Task: estimate the r2SCAN result for a (0001)-oriented surface of shandite (Ni3Pb2S2).
Answer: E_ads(H) from r2SCAN -0.11 eV

Q: What does r2SCAN give for LiBe4BN4 in R-3m?
A: The bulk elastic modulus is 151 GPa.

Q: What does r2SCAN give for Ca3SiSe5 in Pbcm?
A: The total magnetic moment per atom is 0.00 μ_B/atom.

Task: estimate the r2SCAN result for K12Ga5Ge7H41 in Pm.
Answer: computed energy band gap 3.51 eV